compound, space group, functional, remark, mean spins with what they induce (Fe) [μB]
ThFe2Ge2, I4/mmm, r²SCAN, "With all its spins parallel, the crystal lies 11 meV per spin above this order in r2SCAN, which is far less than in the model. So its spins don't follow the model, and none of these values can be relied on", 2.46